Computed values

compound & symmetry & case & functional & result \\
\hline
thallium tetrafluoroborate & I4$_{1}$/amd & - & HSE06 & computed E$_{g}$ 7.17 eV \\
Sn$_{2}$GeS$_{4}$ & Cc & - & r2SCAN & ρ 3.62 g/cm3; signed distance to the hull of all other phases (positive above) 45 meV/atom; crystal binding energy relative to isolated atoms 3.59 eV atom⁻¹ \\
ZrOF2·6H2O & P2/m & - & derived from perturbation theory for the dielectric response (r2SCAN) & largest principal refractive index 1.65; largest principal Born effective charge of Zr 7.89 e \\
SrSn$_{2}$Cl$_{6}$ & P2$_{1}$2$_{1}$2$_{1}$ & - & r2SCAN+rVV10 & dn_avg/dP 49.27 10⁻³ per GPa; maximum stress-optic coefficient 18.02 per TPa; max. AOFM for longitudinal acoustic waves 93.59 10⁻¹⁵ s³/kg; highest value of the Brillouin figure n⁷p²/(ρv) 1135 10⁻⁹ m² s/kg \\
Mg$_{2}$PdPt & I4/mmm & - & PBEsol & ρ 9.44 g/cm3; density of states at the Fermi level 0.22 per eV per atom \\
Tl$_{2}$TiF$_{6}$ & P$\bar{3}$m1 & - & r2SCAN+rVV10 & volume 15.6 Å³/atom \\
CeAc$_{2}$O$_{4}$F$_{2}$ & P$\bar{3}$m1 & - & the Bethe-Salpeter equation (on r2SCAN's bands) & BSE binding energy of the lowest singlet exciton 0.991 eV; energy offset ΔE of the lowest optically bright exciton from the lowest singlet state 13 meV; total oscillator strength of the lowest bright exciton 0.44 per nm³; polarization-maximized oscillator strength of the lowest bright excitonic transition 0.7 per nm³; exciton singlet–triplet splitting 175.3 meV \\
PdSe$_{2}$Br$_{6}$ & P$\bar{1}$ & - & r2SCAN+rVV10 & ρ 4.55 g/cm3; signed distance to the hull of all other phases (positive above) 8 meV/atom; crystal binding energy relative to isolated atoms 2.31 eV atom⁻¹ \\
Ca$_{3}$Rh$_{2}$Ge$_{3}$ & Cmcm & - & r2SCAN, from the Fermi surface & mean plasma energy ħω_p 2.83 eV \\
Li9Nb3Cd2 & P4/mmm & (001) surface & PBEsol & E$_{surf}$ 0.50 J m⁻² \\
1T-nickel ditelluride & - & - & phonons alone in r2SCAN, at 300 K & electron λ$_{mfp}$ (300 K, r2SCAN) 6.4 nm \\
GaCl3 & R-3c & - & r2SCAN & Cl EFG V$_{zz}$ 19.19 10²¹ V/m²; Cl quadrupolar asymmetry parameter η$_{Q}$ 0.62; chlorine-35 nuclear quadrupole resonance (NQR) frequency 20.11 MHz; C$_{Q}$(³⁵Cl) 37.90 MHz \\
t-lanthanum vanadate & - & temperature: 300 & Boltzmann equation in PET-MAD, on a structure that the potential relaxed and DFT didn't & mean phonon thermal conductivity κ$_{ph}$ at 300 K from the Peierls-Boltzmann equation with a learned interatomic potential 6.50 W/m-K; lattice thermal conductivity (LTC) along the highest-LTC direction, MLFF-based BTE, 300 K 8.77 W/m-K; lowest directional lattice thermal conductivity at 300 K from the Boltzmann transport equation with a machine-learning interatomic potential 5.36 W/m-K; highest-to-lowest directional ratio of lattice thermal conductivity κ$_{l}$ at 300 K obtained by solving the BTE with a machine learning potential (MLP) 1.63; average isotopically pure lattice thermal conductivity at 300 K (BTE, machine-learning potential) 6.50 W/m-K; avg. phonon linewidth/frequency (300 K, BTE, ML potential) 2.1 % \\
Y$_{2}$RuH$_{2}$ & I4/mmm & - & a learned potential, on a structure that the potential relaxed and DFT didn't & MLIP-relaxed volume (no DFT relaxation) 14.73 Å³/atom; MLFF formation energy E$_{form}$ of the MLFF-optimised structure without DFT re-optimisation -0.540 eV atom⁻¹; MLP-predicted formation energy with respect to competing phases for a structure relaxed by the MLP only, without DFT 52 meV/atom \\
NiGeSe & Pmn2$_{1}$ & - & r2SCAN+rVV10 & computed E$_{g}$ 0.00 eV \\
BaZn$_{2}$V$_{2}$O$_{8}$ & P$\bar{3}$ & - & HSE06 & computed minimum vertical gap between the valence and conduction bands 5.42 eV \\